Simulation summary

## V_O in a-InGaZnO4, 168-atom sample no. 8
HSE06 (relaxed in HSE06) + transition-state theory with r2SCAN prefactors results
remark: a learned potential made the glass; not checked against measurements; corrected for the glass's own relaxation; a lower path may be missing
log10 defect diffusivity (cm²/s), 100 °C, EF at conduction band minimum, trapping at q = 0: -20.5
log10 defect diffusivity (cm²/s), 200 °C, EF at conduction band minimum, trapping at q = 0: -16.6
log10 defect diffusivity (cm²/s), 300 °C, EF at conduction band minimum, trapping at q = 0: -14.0
log10 defect diffusivity (cm²/s), 400 °C, EF at conduction band minimum, trapping at q = 0: -12.1